Crystal  System  Functional  Remark  Initial-state O 1s binding-energy shift (relative to its element's mean in the defect-free film) [eV]  Initial-state O 1s binding-energy shift (relative to the same atom without the defect) [eV]
InGaZnO4 in the amorphous phase  O atom (bonded to 1 In, 1 Ga and 1 Zn; 3.44 Å from the defect) at an O vacancy holding one H (charge +1; as H on metal; the missing O was bonded to 3 In; nearest metals In at 2.0 Å, In at 2.1 Å, In at 2.3 Å, Zn at 3.1 Å and In at 3.1 Å)  r2SCAN  not checked against measurements; a learned potential made the glass; without the cell's charged background, about 0.2 eV higher per unit of positive charge; with the core hole its sign may differ  -0.48  0.00